- Ni(111)/w-ZnO(0001)/Ni(111) capacitor in short circuit, ferroelectric: 8 cation layers, single domain, electrodes: FCC Ni strained to the ferroelectric, interfaces: abrupt: RPBE on r²SCAN+rVV10 geometries (remark: the same calculation in HSE06 missed its lab check; a band edge is near the Fermi level in r2SCAN+rVV10, so carriers may spill into the film) n-type Schottky barrier with polarisation pointing away from the interface -0.54 eV, Schottky barrier for electrons ΦBn (P toward the contact) 0.18 eV, p-type Schottky barrier with polarisation pointing away from the interface 1.45 eV, EF − EV at the interface that the polarisation points towards 0.73 eV